Calculated properties

A surface Hf atom (bonded to 6 O, and to I of the adsorbate; 1.8 Å below the adsorbate-free surface's top heavy atom; one of 2 alike) beside reacted SiI4 (split into I3Si (on Hf and O) and I (on Hf)) on hydroxyl-covered monoclinic HfO2(-111) with OH densities of 2.3 nm⁻² (terminal) and 2.3 nm⁻² (bridging) (coverage 0.76 per nm²) was studied in PBEsol ΔSCF on r2SCAN+rVV10 geometries (remark: its lab check passed, but had no case like this; its calibration, in a metal, may not carry over; other products may be lower; less sure for a transition metal in a compound), where its Hf 4f7/2 binding energy (referenced to the vacuum level of the adsorbate-free surface, calibrated to one measured line) equals 20.95 eV.